DFT results

Calculations on a (0001)-oriented Li₃Ga₂ surface (R3̄m) (18.4 Å thick) with DFT (r2SCAN) yield an electronic density of states near the Fermi level (within about 0.2 eV) of 0.330 states/eV per atom. With DFT-PBEsol, we obtain for a (1 0 0)-oriented CoAuSi₂ surface (Pmn2₁) (5.2 Å thick) an electronic density of states near the Fermi level (within about 0.2 eV) of 0.476 states/eV per atom. Calculations on a (1 1 1)-oriented L12 NbZn₃ surface (Pm3̄m) (9.1 Å thick) with DFT-PBE yield an electronic density of states near the Fermi level (within about 0.2 eV) of 0.697 states/eV per atom. Calculations on a 2D form of TaSe₂ (P6₃/mmc) (N = 4 layers) with DFT (r2SCAN) yield an electronic density of states near the Fermi level (within about 0.2 eV) of 0.772 states/eV per atom. Calculations on a (101̄0)-oriented MoSiC₂ surface (P6₃mc) (8.0 Å thick) with DFT-PBEsol yield an electronic density of states near the Fermi level (within about 0.2 eV) of 0.400 states/eV per atom. With DFT (LDA), we obtain for a (001)-oriented film of MnSe (around 10 angstroms thick, outermost manganese swapped out for zinc) an electronic density of states near the Fermi level (within about 0.2 eV) of 0.493 states/eV per atom, a spin polarization near the Fermi level of -8.71 % and a maximum spin magnetic moment on a single atom of 3.661 μ_B. With LDA (VWN), we obtain for a (1 1 1)-oriented alpha′-Ag₃In surface (Pm3̄m) (7.3 Å thick) an electronic density of states near the Fermi level (within about 0.2 eV) of 0.465 states/eV per atom. Calculations on a (112̄0)-oriented film of Ca₂N (around 9 angstroms thick, outermost calcium swapped out for barium) with rVV10 yield an electronic density of states near the Fermi level (within about 0.2 eV) of 0.371 states/eV per atom.